Simulation summary

Q: What does binary-encounter-Bethe (BEB) theory on G0W0 levels//ωB97X-D3(BJ) give for gaseous ICl (name: iodine monochloride) (remark: not checked against measurements)?
A: The E(σ_max) for electron-impact ionization is 60 eV.

Task: estimate the binary-encounter-Bethe (BEB) theory on G0W0 levels//ωB97X-D3(BJ) result for gaseous AsH(iPr) (name: hydrido(isopropyl)arsenic) (remark: not checked against measurements).
Answer: E(σ_max) for electron-impact ionization 66 eV

Task: estimate the binary-encounter-Bethe (BEB) theory on G0W0 levels//ωB97X-D3(BJ) result for gaseous Ge(SH)3 (name: tris(sulfanyl)germanium) (remark: not checked against measurements).
Answer: E(σ_max) for electron-impact ionization 58 eV

Q: What does binary-encounter-Bethe (BEB) theory on G0W0 levels//ωB97X-D3(BJ) give for gaseous NClBr (name: bromochloronitrogen) (remark: not checked against measurements)?
A: The E(σ_max) for electron-impact ionization is 70 eV.

Task: estimate the binary-encounter-Bethe (BEB) theory on G0W0 levels//ωB97X-D3(BJ) result for gaseous SnMe3Cl (name: chlorotrimethyltin) (remark: not checked against measurements).
Answer: E(σ_max) for electron-impact ionization 66 eV

Q: What does binary-encounter-Bethe (BEB) theory on G0W0 levels//ωB97X-D3(BJ) give for gaseous BMe(OH2) (name: aqua(methyl)boron) (remark: not checked against measurements)?
A: The E(σ_max) for electron-impact ionization is 75 eV.

Task: estimate the binary-encounter-Bethe (BEB) theory on G0W0 levels//ωB97X-D3(BJ) result for gaseous MgCp2(OH2) (name: aquabis(cyclopentadienyl)magnesium) (remark: not checked against measurements).
Answer: E(σ_max) for electron-impact ionization 69 eV

Task: estimate the binary-encounter-Bethe (BEB) theory on G0W0 levels//ωB97X-D3(BJ) result for gaseous ZnMe2(NH3) (name: amminedimethylzinc) (remark: not checked against measurements).
Answer: E(σ_max) for electron-impact ionization 78 eV

Task: estimate the binary-encounter-Bethe (BEB) theory on G0W0 levels//ωB97X-D3(BJ) result for gaseous Si(iPr)F3 (name: trifluoro(isopropyl)silane) (remark: not checked against measurements).
Answer: E(σ_max) for electron-impact ionization 90 eV

Task: estimate the binary-encounter-Bethe (BEB) theory on G0W0 levels//ωB97X-D3(BJ) result for gaseous SeCl(OSiMe3) (name: chloro(trimethylsiloxo)selenium) (remark: not checked against measurements).
Answer: E(σ_max) for electron-impact ionization 70 eV

Task: estimate the binary-encounter-Bethe (BEB) theory on G0W0 levels//ωB97X-D3(BJ) result for gaseous GeCl(OMe) (name: chloro(methoxo)germanium) (remark: not checked against measurements).
Answer: E(σ_max) for electron-impact ionization 71 eV

Q: What does binary-encounter-Bethe (BEB) theory on G0W0 levels//ωB97X-D3(BJ) give for gaseous As(OMe)2 (name: dimethoxoarsenic) (remark: not checked against measurements)?
A: The E(σ_max) for electron-impact ionization is 77 eV.